## gas-phase abstraction from MoF₅ by atomic hydrogen to form MoF₄ and HF
transition-state theory with Eckart tunneling on ωB97M-V//ωB97X-D3(BJ) results
remark: not checked against measurements
log10 of the rate constant in cm³ molecule⁻¹ s⁻¹ (100 °C, high-pressure limit): -16.8
log10 of the rate constant in cm³ molecule⁻¹ s⁻¹ (200 °C, high-pressure limit): -15.6
log10 of the rate constant in cm³ molecule⁻¹ s⁻¹ (300 °C, high-pressure limit): -14.8
log10 of the rate constant in cm³ molecule⁻¹ s⁻¹ (400 °C, high-pressure limit): -14.2